First-principles data

Mn at the Σ9 (114)[1-10] symmetric tilt grain boundary in fcc Ir, one solute atom per 1.25 nm²
functional: PBEsol
remark: only its sign in r2SCAN was checked against measurements; the parted cell's thin grains changed as it relaxed
change in Griffith work of interfacial separation per solute atom (Rice-Wang, negative if embrittling), solute at the energetically preferred site on either fracture surface: -0.11 eV

Cl occupying Al sites at the coincidence-lattice interface of RuAl(110) against Si-terminated SiC(111) of the 3C polytype, Γ = 1/1.64 atoms/nm², 13:20 interface supercell, twisted by 16.1°, SiC lattice strained 0.8% and -1.3%
functional: PBEsol
remark: the same calculation in r2SCAN missed its lab check; an idealized interface, with no sites tried inside the SiC; includes a transfer of charge that parted faces wouldn't have
change in ideal work of separation per segregant atom, Rice-Wang thermodynamic model, segregant on the SiC fracture surface (negative if embrittling): -1.62 eV

C on the Si site at the (110) twin boundary in MnP-type NiSi, 0.68 nm² per solute atom
functional: RPBE
remark: not checked against measurements; the fracture surfaces are metastable
change in Griffith work of interfacial separation per solute atom (Rice-Wang, negative if embrittling), solute at the energetically preferred site on either fracture surface: -0.97 eV

Cl at the Σ7 (111) twist grain boundary in fcc Cu, one solute atom per 1.16 nm²
functional: r2SCAN
remark: only its sign was checked against measurements
change in Griffith work of interfacial separation per solute atom (Rice-Wang, negative if embrittling), solute at the energetically preferred site on either fracture surface: -3.21 eV
change in ideal work of separation per area, solute in its most stable free-surface site on either side: -0.44 J/m²

Mg segregated at the Σ9 (114)[1-10] symmetric tilt grain boundary in bcc Mo, 0.84 nm² per solute atom
functional: RPBE
remark: only its sign in r2SCAN was checked against measurements
Δ(2γ_int) per solute atom in the Rice-Wang model, solute in the as-cleaved position (negative = embrittling): -0.67 eV

N in an interstitial site at the NiAl(110)–Ru(0001) coincidence boundary, 1 solute per 0.93 nm², 8:15 surface unit cell match, twist angle 30°, Ru strain -0.2% and -2.2%
functional: r2SCAN
remark: this method missed its lab check; an idealized interface, with no sites tried inside the Ru; the conductor would break within itself first
ΔW_sep per solute atom (Rice-Wang), solute on the Ru fracture surface, negative for embrittlement: -1.48 eV
change in the Griffith work of interfacial separation due to the solute (solute on the Ru fracture surface): -0.26 J/m²

interstitial F at the coincidence interface of Pnma NiSi(010) with two sheets of graphene, 1 solute per 1.13 nm², 4:21 surface-cell coincidence, twist 12.6°, graphene strain 2.4% and 1%
functional: r²SCAN+rVV10
remark: the same calculation in r2SCAN missed its lab check; an idealized interface, with no sites tried inside the graphene
Rice-Wang cohesion enhancement per segregant atom on the graphene fracture face (negative values indicate embrittlement): 3.68 eV
change in the work of separation per area (solute on the graphene fracture surface): 0.52 J/m²

N segregant at the coincidence interface between Ir(111) and β-Si₃N₄(0001), Γ = 1/1.60 atoms/nm², 25:3 interface supercell, twisted by 30°, Si₃N₄ lattice strained 3.2% and 3.2%
functional: PBEsol
remark: the same calculation in r2SCAN missed its lab check; an idealized interface, with no sites tried inside the Si3N4
ΔW_sep per solute atom (Rice-Wang), solute on the Ir fracture surface, negative for embrittlement: -0.83 eV

Al at the coincidence interface of Cu(111) with Mo(110), one solute atom per 1.11 nm², matched at 10:8 surface cells, rotated by 5.3°, Mo strained by 0.3% and -1.7%
functional: PBEsol
remark: the same calculation in r2SCAN missed its lab check; an idealized interface, with no sites tried inside the Mo; the conductor would break within itself first
ΔW_sep per solute atom (Rice-Wang), solute on the Cu fracture surface, negative for embrittlement: -0.01 eV

Cl on the Al site at the (112)[1-10] symmetric tilt grain boundary in θ-CuAl2, one solute atom per 0.83 nm²
functional: RPBE
remark: not checked against measurements; the fracture surfaces are metastable
change in Griffith work of interfacial separation per solute atom (Rice-Wang, negative if embrittling), solute at the energetically preferred site on either fracture surface: -2.86 eV

S on W sites at the (211) twin boundary in C11b WSi₂, 0.85 nm² per solute atom
functional: r2SCAN
remark: not checked against measurements
Δ(2γ_int) per solute atom in the Rice-Wang model, solute in the as-cleaved position (negative = embrittling): -3.13 eV
change in work of separation per unit area (solute left in its as-cleaved position): -0.59 J/m²
free-surface segregation energy ΔE_seg^FS in WSi₂, relative to the solute on a substitutional bulk site, with the solute where cleavage leaves it (negative = segregation favored): -5.48 eV

CoSi₂ (fluorite, C1), Σ11 (113)[1-10] symmetric tilt GB, Ta on Si site, 0.94 nm² per solute atom
functional: PBEsol
remark: not checked against measurements; the fracture surfaces are metastable
change in Griffith work of interfacial separation per solute atom (Rice-Wang, negative if embrittling), solute at the energetically preferred site on either fracture surface: 0.01 eV

Pt segregated to the coincidence interface between Cu(111) and Ru(0001), 1 solute per 0.72 nm², 13:12 surface unit cell match, twist angle 16.1°, Ru strain -2.7% and -2.7%
functional: r2SCAN
remark: this method missed its lab check; an idealized interface, with no sites tried inside the Ru; the conductor would break within itself first
ΔW_sep per solute atom (Rice-Wang), solute on the Cu fracture surface, negative for embrittlement: -0.21 eV
change in the Griffith work of interfacial separation due to the solute (solute on the Cu fracture surface): -0.05 J/m²

cadmium at the Σ7 (321)[-111] symmetric tilt grain boundary in fcc aluminum, 1.19 nm² per solute atom
functional: PBEsol
remark: only its sign in r2SCAN was checked against measurements
change in Griffith work of interfacial separation per solute atom (Rice-Wang, negative if embrittling), solute at the energetically preferred site on either fracture surface: -0.36 eV

N at the coincidence interface of Ir(111) with N-terminated wurtzite AlN(000-1), one solute atom per 0.77 nm², matched at 4:3 surface cells, rotated by 30°, AlN strained by 1% and 1%
functional: r2SCAN
remark: this method missed its lab check; an idealized interface, with no sites tried inside the AlN; includes a transfer of charge that parted faces wouldn't have
change in ideal work of separation per segregant atom, Rice-Wang thermodynamic model, segregant on the AlN fracture surface (negative if embrittling): -1.01 eV
ΔW_sep (solute on the AlN fracture surface): -0.21 J/m²

S replacing Si at the coincidence-lattice interface between Ti(0001) and Si-terminated CoSi₂(111), 1 solute per 0.86 nm², 7:12 surface unit cell match, twist angle 10.9°, Ti strain -2.2% and -2.2%
functional: PBEsol
remark: the same calculation in r2SCAN missed its lab check; an idealized interface, with no sites tried inside the Ti; the partner has distorted; the fracture surfaces are metastable; the interface was relaxed in a higher electronic state; the conductor would break within itself first
ΔW_sep per solute atom (Rice-Wang), solute on the Ti fracture surface, negative for embrittlement: -1.05 eV

S at the coincidence interface of Rh(111) with β-Si3N4(0001), one solute atom per 1.56 nm², matched at 25:3 surface cells, rotated by 30°, Si3N4 strained by 2% and 2%
functional: r2SCAN
remark: this method missed its lab check; an idealized interface, with no sites tried inside the Si3N4; the host has moments that may be an artifact; includes a transfer of charge that parted faces wouldn't have
change in ideal work of separation per segregant atom, Rice-Wang thermodynamic model, segregant on the Si₃N₄ fracture surface (negative if embrittling): 0.74 eV
ΔW_sep (solute on the Si₃N₄ fracture surface): 0.08 J/m²

Cl at the Ir(111)/TaN(0001) coincidence interface with Ta-terminated WC-type TaN, Γ = 1/1.02 atoms/nm², 16:13 interface supercell, twisted by 13.9°, TaN lattice strained 2.7% and 2.7%
functional: r2SCAN
remark: this method missed its lab check; an idealized interface, with no sites tried inside the TaN; the host has moments that may be an artifact; the conductor would break within itself first
change in ideal work of separation per segregant atom, Rice-Wang thermodynamic model, segregant on the TaN fracture surface (negative if embrittling): -7.14 eV
ΔW_sep (solute on the TaN fracture surface): -1.12 J/m²

S at the coincidence interface of Rh(111) with Al-terminated α-Al2O3(0001), one solute atom per 0.75 nm², matched at 3:1 surface cells, rotated by 30°, Al2O3 strained by -2.2% and -2.2%
functional: r2SCAN
remark: this method missed its lab check; an idealized interface, with no sites tried inside the Al2O3; the cell's two interfaces act on each other across the thin layer; the host has moments that may be an artifact
ΔW_sep per solute atom (Rice-Wang), solute on the Rh fracture surface, negative for embrittlement: -2.38 eV
change in the Griffith work of interfacial separation due to the solute (solute on the Rh fracture surface): -0.51 J/m²

C substituting for Si at the coincidence interface of Si-terminated NiSi2(111) with Ti-terminated TiN(111), Γ = 1/0.88 atoms/nm², 7:12 interface supercell, twisted by 10.9°, TiN lattice strained -2.8% and -2.8%
functional: PBEsol
remark: the same calculation in r2SCAN missed its lab check; an idealized interface, with no sites tried inside the TiN; the conductor would break within itself first
change in ideal work of separation per segregant atom, Rice-Wang thermodynamic model, segregant on the NiSi₂ fracture surface (negative if embrittling): 1.68 eV

N at the Ir(111)/N-terminated TiN(111) coincidence interface, Γ = 1/1.02 atoms/nm², 16:13 interface supercell, twisted by 13.9°, TiN lattice strained 0.8% and 0.8%
functional: r2SCAN
remark: this method missed its lab check; an idealized interface, with no sites tried inside the TiN
ΔW_sep per solute atom (Rice-Wang), solute on the Ir fracture surface, negative for embrittlement: -2.24 eV
change in the Griffith work of interfacial separation due to the solute (solute on the Ir fracture surface): -0.35 J/m²

N at the Mo(110)/TiN(111) coincidence interface with Ti-terminated TiN, Γ = 1/0.98 atoms/nm², 14:13 interface supercell, twisted by 0.8°, TiN lattice strained 0.2% and -2.7%
functional: PBEsol
remark: the same calculation in r2SCAN missed its lab check; an idealized interface, with no sites tried inside the TiN
ΔW_sep per solute atom (Rice-Wang), solute on the Mo fracture surface, negative for embrittlement: 0.39 eV

Si substituting for Ni at the coincidence interface of NiAl(110) with two sheets of graphene, 1 solute per 1.04 nm², 9:20 surface-cell coincidence, twist 30°, graphene strain 0.8% and -1.2%
functional: rev-vdW-DF2
remark: the same calculation in r2SCAN missed its lab check; an idealized interface, with no sites tried inside the graphene; a lower, rearranged form isn't counted
change in ideal work of separation per segregant atom, Rice-Wang thermodynamic model, segregant on the NiAl fracture surface (negative if embrittling): 0.04 eV

interstitial H at the metastable form of the coincidence interface of tetragonal MoSi2(110) with O-terminated α-quartz SiO2(0001), Γ = 1/1.59 atoms/nm², 9:7 interface supercell, twisted by 19°, SiO₂ lattice strained 4.4% and 4%
functional: PBEsol
remark: the same calculation in r2SCAN missed its lab check; an idealized interface, with no sites tried inside the SiO2; the partner has distorted; the clean interface may be only metastable; the fracture surfaces are metastable; the conductor would break within itself first; the bare oxygen-rich face may have a lower form
change in ideal work of separation per segregant atom, Rice-Wang thermodynamic model, segregant on the MoSi₂ fracture surface (negative if embrittling): -0.08 eV

P at the coincidence heterointerface formed by Ta-terminated trigonal Ta₂N(0001) and Cu(111), Γ = 1/0.72 atoms/nm², 13:9 interface supercell, twisted by 13.9°, Ta₂N lattice strained -1.2% and -1.2%
functional: r2SCAN
remark: this method missed its lab check; an idealized interface, with no sites tried inside the Ta2N; the conductor would break within itself first
change in ideal work of separation per segregant atom, Rice-Wang thermodynamic model, segregant on the Ta₂N fracture surface (negative if embrittling): -1.46 eV
ΔW_sep (solute on the Ta₂N fracture surface): -0.33 J/m²

interfacial C in the Ir(111)/SiO₂(0001) coincidence interface (crystalline SiO₂, α-quartz structure, O-terminated), Γ = 1/0.83 atoms/nm², 13:4 interface supercell, twisted by 13.9°, SiO₂ lattice strained -0.4% and -0.4%
functional: PBEsol
remark: the same calculation in r2SCAN missed its lab check; an idealized interface, with no sites tried inside the SiO2; the partner has distorted; a lower, rearranged form isn't counted; the fracture surfaces are metastable; the bare oxygen-rich face may have a lower form
ΔW_sep per solute atom (Rice-Wang), solute on the Ir fracture surface, negative for embrittlement: -0.17 eV

Cl substituting for Ni at the Σ11 (113)[1-10] symmetric tilt grain boundary in fluorite NiSi2, one solute atom per 0.72 nm²
functional: PBEsol
remark: not checked against measurements
change in Griffith work of interfacial separation per solute atom (Rice-Wang, negative if embrittling), solute at the energetically preferred site on either fracture surface: -3.09 eV

Zr at the (10-12)[1-210] symmetric tilt grain boundary in hcp Ru, one solute atom per 0.69 nm²
functional: RPBE
remark: only its sign in r2SCAN was checked against measurements
Δ(2γ_int) per solute atom in the Rice-Wang model, solute in the as-cleaved position (negative = embrittling): -0.13 eV

Sc-site Ru at the [001] symmetric tilt Σ5 (310) boundary in the L1₂ intermetallic Al₃Sc, 1.06 nm² per solute atom
functional: RPBE
remark: not checked against measurements
Δ(2γ_int) per solute atom in the Rice-Wang model, solute in the as-cleaved position (negative = embrittling): 1.34 eV

silver at the coincidence-lattice interface of copper (111) with the titanium-terminated (111) face of TiN, Γ = 1/0.66 atoms/nm², 4:3 interface supercell, twisted by 30°, TiN lattice strained -2.4% and -2.4%
functional: PBEsol
remark: the same calculation in r2SCAN missed its lab check; an idealized interface, with no sites tried inside the TiN; the conductor would break within itself first
ΔW_sep per solute atom (Rice-Wang), solute on the Cu fracture surface, negative for embrittlement: -0.50 eV

Ru dopant at the coincidence-site-lattice interface between Cu(111) and two stacked graphene sheets, 1 solute per 0.66 nm², 12:13 surface-cell coincidence, twist 16.1°, graphene strain -1.5% and -1.5%
functional: rev-vdW-DF2
remark: the same calculation in r2SCAN missed its lab check; an idealized interface, with no sites tried inside the graphene
Rice-Wang cohesion enhancement per segregant atom on the graphene fracture face (negative values indicate embrittlement): 4.29 eV

sigma-5 (310)[001] symmetric tilt grain boundary in fcc Rh with S impurity, 0.91 nm² per solute atom
functional: PBEsol
remark: only its sign in r2SCAN was checked against measurements
Δ(2γ_int) per solute atom in the Rice-Wang model, solute in the as-cleaved position (negative = embrittling): -1.83 eV